At the PW91 level, PdPt$_{3}$SiGe$_{3}$ (I4mm, no. 107) (remark: doubtful: it includes the strain energy of another functional's geometry) shows an energy of mixing from Pd4SiGe3 and Pt4SiGe3 in the I4mm structure of -2.772 meV/atom.